Compound & Space group & Functional & Electric field gradient (EFG) V$_{zz}$ at phosphorus nuclei [×10²¹ V/m²] & Asymmetry parameter of the electric field gradient at P \\
\hline
Ba$_{2}$Sc$_{2}$Sb$_{2}$P & I4/mmm & r²SCAN+rVV10 & 2.47 & 0.00 \\